With optB88-vdW//rev-vdW-DF2, we obtain for the surface reaction Ru(CO)5(ad) → Ru(CO)4(ad) + CO(ad) on Al-terminated RuAl(100) after deposition of 14.9 Al atoms/nm² (1.61 nm² cell) (remark: the same calculation in rev-vdW-DF2 missed its lab check on clean surfaces' barriers; an adsorbed state may be short-lived; the surface itself rearranges; the layer is metastable; further bonds break past the saddle) a forward barrier E_a,fwd, referenced to the adsorbed reactant of 0.15 eV. With optB88-vdW//rev-vdW-DF2, we obtain for the reaction Ru(C6H6)(chd)* → Ru(C6H6)* + chd* on Ru(10-15) precovered with 1.2 chd per nm² (1.69 nm² cell, chd: 1,3-cyclohexadiene) (remark: the same calculation in rev-vdW-DF2 missed its lab check on clean surfaces' barriers; an adsorbate's ring lies on the surface, and has nearly left its metal; DFT didn't follow the whole path) a forward barrier E_a,fwd, referenced to the adsorbed reactant of 0.09 eV. Calculations on the dissociation of adsorbed (CH3)2NNH2 into adsorbed N(CH3)2 and adsorbed NH2 on Mo(110) bearing 2.3 acetylacetonate ligands per nm² (1.75 nm² cell, acac: acetylacetonate) with RPBE//rev-vdW-DF2 (remark: the layer has a lower arrangement that the search missed; the reactant is unbound in this method, so this means little) yield a forward barrier E_a,fwd, referenced to the adsorbed reactant of 0.46 eV. With RPBE//rev-vdW-DF2, we obtain for the reaction SiN(C(CH3)(NCH(CH3)2))(CH(CH3)2)* → iPr-amd* + Si* on Co/Si-terminated CoSi2(110) (iPr-amd: N,N'-diisopropylacetamidinate) a forward barrier E_a,fwd, referenced to the adsorbed reactant of 1.03 eV. Calculations on the reaction IrCp(CO)2* → Ir(CO)2* + (Cp)* on Ir(111) precovered with 5.0 O per nm² (1.61 nm² cell) with r²SCAN+rVV10//rev-vdW-DF2 (remark: the same calculation in rev-vdW-DF2 missed its lab check on clean surfaces' barriers; an adsorbate's ring lies on the surface, and has nearly left its metal; DFT didn't follow the whole path) yield a forward barrier E_a,fwd, referenced to the adsorbed reactant of 0.45 eV. With RPBE//rev-vdW-DF2, we obtain for SiH2Cl2(ads) → SiH2Cl(ads) + Cl(ads) on tetragonal WSi2(112) (Si termination, Cl precoverage 8.0 nm⁻²) (1.24 nm² cell) (remark: the surface itself rearranges; the layer rearranges into a lower form than its reference; the layer has a lower arrangement that the search missed; the barrier may be too high, as the path starts above the reactants' lowest state; counts from the reactant's rearranged layer; the top may be too high, as its layer is in a higher form than the reactant's; may include a further rebuilding of the surface; the reactant is unbound in this method, so this means little) a forward barrier E_a,fwd, referenced to the adsorbed reactant of 3.13 eV. Calculations on the bond scission of adsorbed SiHCl3 that gives SiCl3* and H* on rhodium (100) with r²SCAN+rVV10//rev-vdW-DF2 (remark: the same calculation in rev-vdW-DF2 missed its lab check; it probably has a faster way to split; the saddle is mainly another motion than the bond's breaking) yield a forward barrier E_a,fwd, referenced to the adsorbed reactant of 0.19 eV and an E_a,app (from the gas-phase reactant) of -0.68 eV. Calculations on the reaction SiH2Cl2* → SiH2Cl* + Cl* on Si-terminated NiSi2(111) precovered with 1.7 PF3 per nm² (1.15 nm² cell) with optB88-vdW//rev-vdW-DF2 (remark: the same calculation in rev-vdW-DF2 missed its lab check on clean surfaces' barriers; an adsorbed state may be short-lived; only an estimate, as no saddle converged) yield a forward barrier E_a,fwd, referenced to the adsorbed reactant of 0.51 eV and a reverse barrier height, E_b,rev, from products at infinite separation on the surface of 1.53 eV. With optB88-vdW//rev-vdW-DF2, we obtain for the splitting of surface-bound Ni(CH2CHCH2)2 into surface-bound Ni(CH2CHCH2)(CH2CHCH) and H on the Al/Ni-terminated (110) face of NiAl already carrying 22.4 adsorbed nickel atoms per square nanometer (0.94 nm² cell) (remark: the same calculation in rev-vdW-DF2 missed its lab check on clean surfaces' barriers; the surface itself rearranges; the layer rearranges into a higher form than its reference, and a lower one may exist; an adsorbed state may be short-lived) a forward barrier E_a,fwd, referenced to the adsorbed reactant of 0.99 eV. Calculations on the reaction HCl* → Cl* + H* on Al-terminated γ-TiAl(110) precovered with 11.0 Cl per nm² (1.37 nm² cell) with rev-vdW-DF2 (remark: this method missed its lab check on clean surfaces' barriers; the surface itself rearranges; the layer rearranges into a lower form than its reference; the layer has a lower arrangement that the search missed; counts from the reactant's rearranged layer; the top may be too high, as its layer is in a higher form than the reactant's; may include a further rebuilding of the surface; the layer is metastable) yield a forward barrier E_a,fwd, referenced to the adsorbed reactant of 2.11 eV. With r²SCAN+rVV10//rev-vdW-DF2, we obtain for the reaction Al(CH3)F2* → Al(CH3)F* + F* on Pt(111) (remark: the same calculation in rev-vdW-DF2 missed its lab check; a bond is so stretched that an adsorbate may be little more than its pieces; the top lies below the separated reactants or products) a forward barrier E_a,fwd, referenced to the adsorbed reactant of 1.32 eV. Calculations on the dissociation of adsorbed Ta(CH3OH)(CH3O)4N to adsorbed Ta(CH3O)4N and CH3OH on N-terminated ε-TaN(10-11) with rev-vdW-DF2 (remark: this method missed its lab check; the barrier may be far too high, as the path may not begin at the reactant's lowest pose) yield a forward barrier E_a,fwd, referenced to the adsorbed reactant of 0.39 eV. With r²SCAN+rVV10//rev-vdW-DF2, we obtain for the reaction Co(acac)3* → Co(acac)2* + acac* on Co/Si-terminated CoSi(100) precovered with 5.1 Cl per nm² (1.56 nm² cell, acac: acetylacetonate) (remark: the same calculation in rev-vdW-DF2 missed its lab check on clean surfaces' barriers; the energy of spin polarization is rev-vdW-DF2's; only an estimate, as no saddle converged; the slab's lower magnetic state isn't used) a forward barrier E_a,fwd, referenced to the adsorbed reactant of 1.54 eV and an E_a,app (from the gas-phase reactant) of 0.80 eV. Calculations on SiBr2CH3* → CH3* + SiBr2* on W(110) with optB88-vdW//rev-vdW-DF2 (remark: the same calculation in rev-vdW-DF2 missed its lab check; the barrier may be far too high, as the path may not begin at the reactant's lowest pose; only an estimate, as no saddle converged; a reactant or product has no intact minimum; further bonds break past the saddle) yield a forward barrier E_a,fwd, referenced to the adsorbed reactant of 1.65 eV. With RPBE//rev-vdW-DF2, we obtain for the reaction HN(CH3)2* → N(CH3)2* + H* on Al-terminated D023-ZrAl3(110) a forward barrier E_a,fwd, referenced to the adsorbed reactant of 1.08 eV and an E_a,app (from the gas-phase reactant) of 0.45 eV. With RPBE//rev-vdW-DF2, we obtain for the reaction AlH3(N(CH3)3)* → AlH2(N(CH3)3)* + H* on Al-terminated Al3Ta(110) precovered with 5.7 I per nm² (1.4 nm² cell) (remark: the layer rearranges into a higher form than its reference, and a lower one may exist; an adsorbed state may be short-lived) a forward barrier E_a,fwd, referenced to the adsorbed reactant of 0.38 eV.